First-principles data

Within DFT (PBEsol), Co on Ga's site in ZnInGaO4 in R3m (ordered model, neutral, 2 unpaired electrons) is found to have a distance from Co to O (the nearest O) of 1.86 Å, a stretching force constant between Co and O (the nearest O) of 6.5 eV/Å², a distance from Co to O (the 2nd to 4th nearest O) of 1.91 Å, a stretching force constant between Co and O (the 2nd to 4th nearest O) of 6.2 eV/Å², a distance from Co to O (the 5th nearest O) of 1.94 Å and a stretching force constant between Co and O (the 5th nearest O) of 5.5 eV/Å².